{"compound": "titanium at the Σ3 (111) coherent twin boundary with a [1-10] tilt axis in fcc copper", "system": "substitutional at Cu site, 1.51 solute atoms/nm²", "method": "DFT (r2SCAN)", "remark": "the solute's site lies off the boundary plane", "nearest-neighbour Ti–Cu spacing (minimum) [Å]": 2.56, "q_Bader(Ti solute) [e]": 1.39, "Δδn (normal expansion, relative to clean GB) [Å]": 0.03}
{"compound": "Ti substituting for Al at the (211) twin boundary in θ-CuAl2", "system": "1.36 solute atoms per nm²", "method": "DFT (r2SCAN)", "remark": "may include another fault beside the boundary", "nearest-neighbour Ti–Cu spacing (minimum) [Å]": 2.66, "nearest-neighbour Ti–Al spacing (minimum) [Å]": 2.67, "q_Bader(Ti solute) [e]": 1.21, "Δδn (normal expansion, relative to clean GB) [Å]": 0.02}